DFT results

With ωB97M-V//ωB97X-D3(BJ), we obtain for the gas-phase dissociation Hf(NMe2)3(SMe)⁻ → Hf(NMe2)2(SMe) + NMe2⁻ (remark: not checked against measurements; the ion is at best metastable) a dissociation energy at 0 K of 3.38 eV. Calculations on the gas-phase dissociation YH(tBu)2⁻ (rearranged) → Y(tBu)2 + H⁻ with ωB97M-V//ωB97X-D3(BJ) (remark: not checked against measurements) yield a dissociation energy at 0 K of 2.91 eV. With ωB97M-V//ωB97X-D3(BJ), we obtain for the gas-phase dissociation NbHEt4⁻ → NbHEt3 + C2H5⁻ (remark: not checked against measurements) a dissociation energy at 0 K of 3.05 eV. With ωB97M-V//ωB97X-D3(BJ), we obtain for the gas-phase dissociation AlCl2(hmds)⁻ → AlCl2⁻ + hmds (hmds: bis(trimethylsilyl)amido) (remark: not checked against measurements) a dissociation energy at 0 K of 3.23 eV. Calculations on the gas-phase dissociation CoCp(PMe3)⁺ → Co(PMe3) + Cp⁺ with ωB97M-V//ωB97X-D3(BJ) (remark: not checked against measurements; a ground state's spin is unsure; spin-contaminated) yield a dissociation energy at 0 K of 6.45 eV.